Calculated properties

At the r2SCAN ΔSCF on r2SCAN+rVV10 geometries level, an F atom (bonded to Si, and to Hf of the surface) of intact adsorbed SiF2 on hydroxylated m-HfO2(-111) with terminal and bridging OH coverages of 2.3 and 2.3 nm⁻² (coverage 0.76 per nm²) (remark: its lab check passed, but had no case like this) shows a binding energy E_b of the fluorine 1s level with respect to the vacuum level of the surface without adsorbates (calibrated to one measured line) of 691.29 eV.

According to optB88-vdW on rev-vdW-DF2 geometries, an ordered monolayer of the phosphonic acid C18H39O3P (R-PO(OH)2 → RPO3H* + H*, R = octadecyl, H* on a surface anion) on unmodified GaN (10-10) surface (3.04 molecules per nm², 1 per cell) (remark: not checked against measurements; protons moved, so the layer isn't quite the equation's product) has an average reaction energy per adsorbate (uncoated surface and gas as reference, negative = favourable) of -7.26 eV.

According to optB88-vdW//rev-vdW-DF2, the reaction Ti(N(CH3)2)3(Cp)* → Ti(CH3NCH2)(N(CH3)2)2(Cp)* + H* on Si-terminated C54-TiSi2(111) precovered with 3.3 N(CH3)2 per nm² (1.82 nm² cell) (remark: the same calculation in rev-vdW-DF2 missed its lab check on clean surfaces' barriers; the surface itself rearranges) has an energy barrier for the surface reaction from the adsorbed initial state of 1.38 eV and a transition-state energy relative to the gas-phase reactant of 0.42 eV.

At the optB88-vdW//rev-vdW-DF2 level, the reaction Ru(chd)(CO)3* → Ru(CO)3* + chd* on Ru(10-15) precovered with 5.9 NH per nm² (1.69 nm² cell, chd: 1,3-cyclohexadiene) (remark: the same calculation in rev-vdW-DF2 missed its lab check on clean surfaces' barriers; the layer rearranges into a higher form than its reference, and a lower one may exist; an adsorbed state may be short-lived; the search may have missed a lower arrangement of the layer; DFT didn't follow the whole path) shows an energy barrier for the surface reaction from the adsorbed initial state of 1.47 eV.